{"compound": "AlN", "system": "(Nᵢ + Sc_Al) complex, charge +1, spin 1, about Cs symmetry, nucleus: N with 1 N at 1.26 Å, 2 Al at 1.91 Å and 1 Sc at 2.44 Å, part of the defect, 1.26 Å from the atom with the most spin", "method": "DD-PBE0 on HSE06 geometries", "isotropic part of the nitrogen-14 hyperfine tensor [MHz]": 8.08, "¹⁴N anisotropic hyperfine constant b (A∥ = a + 2b) [MHz]": -9.77, "¹⁴N nuclear quadrupole coupling constant [MHz]": -1.37, "integrated spin magnetization in the atom's Voronoi volume [electrons]": 0.694}